Simulation summary

When orthorhombic BiSnK₂ [Pbcm, no. 57] (at the r2SCAN equilibrium geometry, lattice constants ordered c < a < b) is calculated with LAK + Boltzmann transport with a constant relaxation time (remark: the same calculation in r2SCAN missed its lab check on Hall coefficients for a constant mean free path; without dispersion, so weakly bound layers or chains may lie too far apart; a component's sign depends on the scattering that is assumed; so anisotropic that a polycrystal's value can lie far from the mean), the initial slope dρ_H/dB of the ordinary Hall resistivity for B ∥ a at 295 K (negative if electron-like) is -7.04 ×10⁻¹⁰ m³/C, the low-field Hall coefficient R_0 for H ∥ b at T = 295 K is 39.8 ×10⁻¹⁰ m³/C, the low-field ordinary Hall coeff. (295 K, B ∥ c, n-type negative) is -208 ×10⁻¹⁰ m³/C and the ordinary ⟨R_H⟩ (295 K, B → 0, orientation average) is -58.5 ×10⁻¹⁰ m³/C.